Computed values

Compound & Symmetry & Theory & Result \\
\hline
monoclinic ordered In$_{0.25}$Al$_{0.75}$P$_{0.5}$Sb$_{0.5}$ & Pm, monoclinic & r2SCAN+D3(BJ) & computed band gap 0.4 eV \\
tetragonal Hg$_3$S$_2$Te & I-4m2, tetragonal & DFT-PBEsol & volume 28 Å³/atom \\